Computed values

With DFT-LDA, we obtain for NbWIr6 (P-6m2) a mean atomic volume of 14.3 Å³/atom.